DFT results

At the DFT-PBEsol level, Co2InSn (P4mm) (at 4 GPa) shows a net magnetization of 0.5 μ_B/atom.
At the DFT-PBEsol level, Ga4N3P (P-43m) shows a volume per atom of 13 A^3/atom.